{"formula": "Zr-segregated Ru(0001)/3C-SiC(111) coincidence interface, Si-terminated", "case": "one solute atom per 0.76 nm², matched at 4:3 surface cells, rotated by 30°, SiC strained by 1.4% and 1.4%", "xc": "PBEsol", "remark": "not checked against measurements; an idealized interface, with no sites tried inside the SiC", "solute segregation energy to the lowest-energy site from a substitutional site in bulk Ru (negative if bound) [eV]": -1.62}